We ran r2SCAN meta-GGA on HfZrNi2Au2Al2 in P3m1, #156 and found that its ΔH_f is -0.64 eV/atom.

We ran TASK on MoZr3Se6Te2 in P3m1, #156 (under 4.5 GPa) and found that its density of states within about 0.4 eV of the Fermi energy is 0.268 states/eV per atom.

When Sc2PdAuGa4 in Amm2, #38 is calculated with PBEsol+DMFT, the largest screened d-shell local moment in the paramagnetic phase is 0.000 μB, the largest unscreened (instantaneous) d-shell local moment is 0.768 μB and the mass enhancement factor is 1.002.

When Fe2CoPd in Cmmm, #65 (under biaxial strain of +0.5% in the (001) plane) is calculated with PET-OMat-S (machine-learned potential), the volume is 12.8 Å³ per atom.

When RbCu4Bi3 in P4/mmm is calculated with WC (remark: doubtful), the density of states within about 0.2 eV of the Fermi energy is 0.292 states/eV per atom.

We ran HSE12s on LiAgAl2Sn2Se8 in Imm2, #44 (under uniaxial strain of +1% in the [001] direction) and found that its calculated direct band gap is 0.897 eV and its median photon energy of the optical transitions is 5.353 eV.

When HgAg4As2 in R-3m, #166 is calculated with DFT (PBEsol), the ΔH_f is 0.15 eV/atom.

When ZrGe2 in P6222 is calculated with PET-OMat-S (machine-learned potential), the single-crystal elastic constant C44 is 52.22 GPa, the polycrystalline Poisson's ratio ν (Hill average) is 0.238, the longitudinal wave velocity of the polycrystalline aggregate is 5.213 km s⁻¹, the polycrystalline transverse sound velocity is 3.058 km s⁻¹ and the Θ_D (elastic) is 382.0 K.

We ran r2SCAN meta-GGA on Ba2UCuO6 in Fm-3m, #225 and found that its ΔH_f is -2.84 eV/atom.

When MnCo2Tl3 in P4/mmm, #123 is calculated with DFT (PBEsol), the bulk modulus K is 93 GPa.

We ran r2SCAN meta-GGA on Co4Si in I4/m (spins ferromagnetic) and found that its net magnetization is 1.28 Bohr magnetons per atom.

When CuZn5O6 in P3m1, #156 is calculated with BLYP (remark: doubtful), the ΔH_f is -1.41 eV/atom.